| Formula | Space group | Functional | Lowest optical phonon at the zone centre (negative if imaginary) [cm⁻¹] |
|---|---|---|---|
| Sn₇Au₂Ni₄ | C2/m, monoclinic | DFT (PBEsol) | 48.30 |